First-principles data

PET-OMat-S (machine-learned potential) run on Y2S2Te (P-3m1) finished: lowest optical-branch frequency at the BZ center (negative for an imaginary mode) = 78.31 cm-1, average lattice thermal conductivity at 300 K = 2.300 W m-1 K-1, κL (⊥ c, 300 K) = 2.207 W m-1 K-1, c-axis component of the lattice thermal conductivity tensor at 300 K = 2.484 W m-1 K-1, orientation-averaged phonon thermal conductivity at 300 K for isotopically pure material = 2.319 W m-1 K-1
DFT-PBEsol run on tetragonal BeCdZn₂Te₄ (P4̄m2, tetragonal) finished: lowest optical-branch frequency at the BZ center (negative for an imaginary mode) = 35.51 cm-1, direction-averaged optical dielectric constant = 8.651, average lattice thermal conductivity at 300 K = 6.478 W m-1 K-1, κL (⊥ c, 300 K) = 7.288 W m-1 K-1, orientation-averaged phonon thermal conductivity at 300 K for isotopically pure material = 6.689 W m-1 K-1, orientationally averaged refractive index in the long-wavelength limit = 2.941
rVV10 run on rhombohedral CuSnS₃ (R3̄, rhombohedral) finished: lowest optical-branch frequency at the BZ center (negative for an imaginary mode) = 54.06 cm-1
AM05 run on cubic TiV₂Ru (F4̄3m, cubic), P = 9 GPa finished: lowest optical-branch frequency at the BZ center (negative for an imaginary mode) = 240.4 cm-1
DFT-PBEsol run on cubic Nb₆IrNi (Pm3̄, cubic) finished: lowest optical-branch frequency at the BZ center (negative for an imaginary mode) = 109.5 cm-1, EPC constant λ = 0.490, electron MFP at 300 K = 3.016 nm
rVV10 run on trigonal Ge₂Sn₃S₇Se₃ (P3m1, trigonal), at the lattice parameters of Ti₂Sn₃S₇Se₃ finished: lowest optical-branch frequency at the BZ center (negative for an imaginary mode) = 14.60 cm-1
DFT-PBEsol run on tetragonal Ag₂Pt₅Cu (I4/mmm, tetragonal) finished: lowest optical-branch frequency at the BZ center (negative for an imaginary mode) = 60.16 cm-1, 300 K lattice-scattering resistivity in the basal plane = 6.769 micro-ohm cm, e-ph resistivity at 300 K (I ∥ c) = 9.454 micro-ohm cm, EPC constant λ = 0.207, electron MFP at 300 K = 13.65 nm
hybrid DFT (HSE06) run on orthorhombic InAl₂NAs₂ (Immm, orthorhombic) finished: lowest optical-branch frequency at the BZ center (negative for an imaginary mode) = 67.84 cm-1